Calculated properties

We ran LDA+U on scandium rubidium oxide (ScRbO2) [R-3m, No. 166] and found that its calculated VBM–CBM gap is 3.20 eV.
We ran DD-PBE0 on BaSrSTe [R3m, No. 160] and found that its calculated VBM–CBM gap is 2.77 eV.
We ran revTPSS on cesium rubidium potassium hydride (CsRb2KH4) [P4/mmm, No. 123] ((001) biaxial strain, ε = -3%) and found that its calculated VBM–CBM gap is 2.68 eV.
We ran GW (G0W0 from r²SCAN) on In4AlAs4Sb [R3m, No. 160] ([1-100]–[11-20] shear strain: +2.25%) (remark: doubtful: the result may have an error that comes from the set-up or the analysis) and found that its calculated VBM–CBM gap is 0.55 eV.
When ordered MgTe0.25Se0.75 [Pm-3m, No. 221] ((111) in-plane biaxial strain of +2%, no out-of-plane cell relaxation) is calculated with HSE06, the calculated VBM–CBM gap is 1.83 eV.
When vanadium gallium carbide (V2GaC) [P6_3/mmc, No. 194] is calculated with HSE12s, the calculated VBM–CBM gap is 0.00 eV.
When lutetium nitride (Lu2N) [R-3m, No. 166] is calculated with HSEsol, the calculated VBM–CBM gap is 0.00 eV.
We ran r²SCAN+rVV10 on TaAlCu4 intermetallic [F-43m, No. 216] and found that its calculated VBM–CBM gap is 0.00 eV.
When magnesium aluminum indium selenide (Mg2AlIn3Se8) [R-3m, No. 166] is calculated with DD-RSH-CAM, the calculated VBM–CBM gap is 2.14 eV.
We ran HSE06 on fluorite-type PtGa2 and found that its calculated VBM–CBM gap is 0.00 eV. In the lab, PtGa2 (Fm-3m) shows a band gap of 0 eV (CaF2 type, a metal, no gap).
When potassium silver hafnium selenide (KAg3HfSe4) [P-43m, No. 215] is calculated with DD-r²SCANH, the calculated VBM–CBM gap is 2.77 eV.
We ran rVV10 on TaNbCS2 [C2/m, No. 12] (same cell size and shape as TaNbCSe2) and found that its calculated VBM–CBM gap is 0.00 eV.
We ran LDA on Ta3RuCd2 [P4/mmm] and found that its calculated VBM–CBM gap is 0.00 eV.
We ran HSE06 on SiO2 [P6_322, No. 182] (+0.8% uniaxial deformation along [0001]) and found that its calculated VBM–CBM gap is 7.29 eV. Measurements on unstrained SiO2 (phase not stated) find a band gap of 9.0 eV (300 K).
When stannite-type Cu2CdGeTe4 (-1.6% uniaxial deformation along [001]) is calculated with evGW@r²SCAN, the calculated VBM–CBM gap is 0.30 eV.
We ran PBEsol+SOC on barium titanium copper nitride (Ba2TiCuN) [P4/mmm, No. 123] and found that its calculated VBM–CBM gap is 0.00 eV.
When Na2LaScSeS3 [Pm, No. 6] is calculated with r²SCAN50, the calculated VBM–CBM gap is 5.32 eV.
When Cs4Na2Li2TeSe3 [Fmm2, No. 42] (at 6 GPa) is calculated with PBEsol+D3, the calculated VBM–CBM gap is 2.07 eV.
When beryllium mercury zinc telluride (BeHg2ZnTe4) [R3m, No. 160] ((10-10) biaxial strain, ε = -1.2%) is calculated with HSE06, the calculated VBM–CBM gap is 0.85 eV.
When Be2Ge2PBiAs2 [C2, No. 5] is calculated with PBEsol+D3(BJ) (remark: doubtful: the gap is so narrow that the bands may be crossed or inverted), the calculated VBM–CBM gap is 0.05 eV.
We ran LDA on zirconium vanadium boride (Zr2VB4) [Immm, No. 71] and found that its calculated VBM–CBM gap is 0.00 eV.
When CdIn2SiO6 [R3, No. 146] ((0001) biaxial strain, ε = +2.25%) is calculated with r²SCAN, the calculated VBM–CBM gap is 1.77 eV.
We ran HSE06 on L10 IrMn [P4/mmm] (+1.8% shear strain between [110] and [001]) and found that its calculated VBM–CBM gap is 0.00 eV.
When ZrRu2Sn intermetallic [Fm-3m, No. 225] is calculated with HSE06 (remark: doubtful), the calculated VBM–CBM gap is 0.49 eV.
We ran SCAN on Mg2Rh6C [Fm-3m] and found that its calculated VBM–CBM gap is 0.00 eV.
When cadmium mercury zinc selenide (Cd2HgZn2Se5) [R3m, No. 160] is calculated with DD-r²SCANH, the calculated VBM–CBM gap is 1.27 eV.
When LaRh2B2P [I4/mmm, No. 139] is calculated with WC, the calculated VBM–CBM gap is 0.00 eV.
We ran sX-LDA on hafnium titanium tungsten nitride (HfTiWN3) [I4mm, No. 107] and found that its calculated VBM–CBM gap is 0.00 eV.
We ran AM05 on ordered CdSe0.25Te0.75 [Amm2, No. 38] and found that its calculated VBM–CBM gap is 0.36 eV.
When YAg2Zn2 intermetallic [I4/mmm, No. 139] ((110) biaxial strain, ε = +2.4%) is calculated with HSE06, the calculated VBM–CBM gap is 0.00 eV.
We ran LDA on rubidium potassium oxide (RbKO) [F-43m, No. 216] and found that its calculated VBM–CBM gap is 1.76 eV.
We ran MS2 on sodium yttrium silver selenide (NaY2AgSe4) [P2/m, No. 10] (at 1 GPa) and found that its calculated VBM–CBM gap is 1.78 eV.